Computed values

According to DFT (LDA), VWIrCu (Pmmm) has a DOS within ~0.2 eV of EF of 0.620 states/eV per atom and an average Fermi velocity of 4.418 10⁵ m/s.

At the DFT-HSE06 level, intermetallic PdAgZn (I4mm) (remark: doubtful: it relaxed to a cell whose proportions differ from the given one's by over 8%) shows a DOS within ~0.2 eV of EF of 0.284 states/eV per atom, an average Fermi velocity of 9.626 10⁵ m/s, a Voigt–Reuss–Hill shear modulus of 31.43 GPa, a Hill-averaged Young's modulus of 86.07 GPa, a second-order elastic constant C11 of 124.8 GPa and a second-order elastic constant C12 of 100.3 GPa.

According to SG4, intermetallic Nb6Cu3Ag (Amm2) ((010)-plane biaxial strain: -0.75%) has a DOS within ~0.2 eV of EF of 0.610 states/eV per atom.

At the LDA (VWN) level, Ta2WSi6 (tantalum tungsten silicide) (C222) shows a DOS within ~0.2 eV of EF of 0.284 states/eV per atom.

According to SCAN, intermetallic Sc2MgZn (P4/mmm) (lattice parameters set to Sc2AgZn values) has a DOS within ~0.2 eV of EF of 0.901 states/eV per atom and an average Fermi velocity of 2.609 10⁵ m/s.

At the r²SCAN+D3(BJ)-ATM level, intermetallic Zr5Mo (C2/m) ((001)-plane biaxial strain: +2.4%) shows a DOS within ~0.2 eV of EF of 1.269 states/eV per atom, an E_strained − E_unstrained of 12.89 meV/atom and an avg. in-plane stress (+ = tension) of 3.818 GPa.

At the DFT-PBEsol level, NbNi6Si (P-6m2) shows a DOS within ~0.2 eV of EF of 0.416 states/eV per atom, a Voigt–Reuss–Hill shear modulus of 83.58 GPa, a Hill-averaged Young's modulus of 224.1 GPa, a second-order elastic constant C11 of 373.8 GPa, a second-order elastic constant C12 of 175.7 GPa and a second-order elastic constant C13 of 151.7 GPa.

At the rVV10 level, tin monoselenide (SnSe) (P3m1) (lattice parameters set to GeSe values) (remark: doubtful: it relaxed to a cell whose proportions differ from the given one's by over 8%) shows a DOS within ~0.2 eV of EF of 0.146 states/eV per atom.

At the DFT-r2SCAN level, La3FeGe (lanthanum iron germanide) (P4mm) (lattice parameters set to La3FeSn values) shows a DOS within ~0.2 eV of EF of 0.501 states/eV per atom.

At the PBEsol+SOC level, intermetallic TiPtAl2 (Fm-3m) shows a DOS within ~0.2 eV of EF of 0.718 states/eV per atom, a maximum local spin moment of 1.338 μB and a maximum absolute site-resolved orbital moment m_orb of 0.025 μB.

According to r²SCAN+SOC, MnAl (Pm-3m) (+2% biaxial strain in the (111) plane) has a DOS within ~0.2 eV of EF of 0.519 states/eV per atom, a maximum local spin moment of 3.420 μB and a maximum absolute site-resolved orbital moment m_orb of 0.011 μB. In experiments on unstrained MnAl (τ, P4/mmm), the ordered moment is 1.94 μB (for Mn).

According to SG4, HfTiIr2Ag2Ga2 (P-4m2) (lattice parameters set to HfTiIr2Cu2Ga2 values) has a DOS within ~0.2 eV of EF of 0.646 states/eV per atom.

According to DFT-r2SCAN, intermetallic Ni2CuAl3 (P-3m1) (lattice parameters set to Pd2CuAl3 values) has a DOS within ~0.2 eV of EF of 0.282 states/eV per atom.

At the DFT-HSE06 level, La3Ge (lanthanum germanide) (Pm-3m) (lattice parameters set to La3Sn values) shows a DOS within ~0.2 eV of EF of 1.092 states/eV per atom.

According to PBEsol+SOC, intermetallic MgAgCu2 (P4/mmm) has a DOS within ~0.2 eV of EF of 0.308 states/eV per atom and an average Fermi velocity of 10.51 10⁵ m/s.

At the DFT (LDA) level, Nb2SnSSe5 (P3m1) shows a DOS within ~0.2 eV of EF of 0.539 states/eV per atom.

According to DFT (LDA), HfAgSi (hafnium silver silicide) (P-6m2) has a DOS within ~0.2 eV of EF of 0.514 states/eV per atom and an average Fermi velocity of 2.971 10⁵ m/s.

At the DFT-r2SCAN level, Ti4InN2S (P-6m2) shows a DOS within ~0.2 eV of EF of 0.520 states/eV per atom.

At the DFT-HSE06 level, intermetallic CoRu3 (C2/m) shows a DOS within ~0.2 eV of EF of 0.741 states/eV per atom and an average Fermi velocity of 5.832 10⁵ m/s.

According to DFT-PBEsol, MoPtAl2 (P4/mmm) (-2% biaxial strain in the (001) plane) has a DOS within ~0.2 eV of EF of 0.733 states/eV per atom, an average Fermi velocity of 3.148 10⁵ m/s, an E_strained − E_unstrained of 4.144 meV/atom and an avg. in-plane stress (+ = tension) of -2.346 GPa.

At the WC level, Sc2Rh2Zn (Immm) shows a DOS within ~0.2 eV of EF of 0.543 states/eV per atom.

According to DFT-HSE06, YZn2Si2 (yttrium zinc silicide) (C2/m) has a DOS within ~0.2 eV of EF of 0.289 states/eV per atom.

According to rVV10, PtTe (platinum telluride) (R-3m) ([1-100] axis strained by +2.4%, remaining dimensions unchanged) has a DOS within ~0.2 eV of EF of 0.519 states/eV per atom, an average Fermi velocity of 7.170 10⁵ m/s, an E_strained − E_unstrained of 5.427 meV/atom and an applied uniaxial stress (σ > 0 for tension) of 2.857 GPa.

At the DFT-PBEsol level, LiBaN (lithium barium nitride) (P42/mmc) shows a DOS within ~0.2 eV of EF of 0.100 states/eV per atom, a Voigt–Reuss–Hill shear modulus of 18.53 GPa, a Hill-averaged Young's modulus of 49.25 GPa, a second-order elastic constant C11 of 84.39 GPa, a second-order elastic constant C12 of 20.76 GPa and a second-order elastic constant C13 of 31.99 GPa.

At the DFT-HSE06 level, intermetallic Mg4RhAg (P4/mmm) (pressurized to 4.5 GPa) shows a DOS within ~0.2 eV of EF of 0.222 states/eV per atom.

At the AM05 level, intermetallic Fe3GaAl2 (P4/mmm) (remark: doubtful: the cell isn't fully relaxed) shows a DOS within ~0.2 eV of EF of 1.269 states/eV per atom, a spin polarization near the Fermi level of -25.81 % and a maximum local spin moment of 0.818 μB.

According to MS-PBEl, BaTiAs2 (barium titanium arsenide) (P63/mmc) has a DOS within ~0.2 eV of EF of 0.242 states/eV per atom.

According to DFT (LDA), dimolybdenum nitride (Mo2N) (Pmmn) has a DOS within ~0.2 eV of EF of 0.374 states/eV per atom.

At the DFT-r2SCAN level, Mo3B4 (molybdenum boride) (Immm) shows a DOS within ~0.2 eV of EF of 0.418 states/eV per atom.

According to DFT-r2SCAN, AgNiZn2 (P4/mmm) (on the lattice of RhNiZn2) has a DOS within ~0.2 eV of EF of 0.392 states/eV per atom, an average Fermi velocity of 7.692 10⁵ m/s, a maximum local spin moment of 0.000 μB, a directionally averaged bare plasma frequency of 7.484 eV, an in-plane Drude plasma frequency of 7.691 eV and a c-axis Drude plasma frequency of 7.053 eV.

At the r²SCAN+rVV10 level, Cu5InSb (copper indium antimonide) (P4/mmm) shows a DOS within ~0.2 eV of EF of 0.309 states/eV per atom.

At the rMS-RPBEl level, intermetallic Hf2ZrGa3 (Cmmm) (+2.25% biaxial strain parallel to (001), zero out-of-plane strain) shows a DOS within ~0.2 eV of EF of 0.709 states/eV per atom, an E_strained − E_unstrained of 14.47 meV/atom and an avg. in-plane stress (+ = tension) of 5.498 GPa.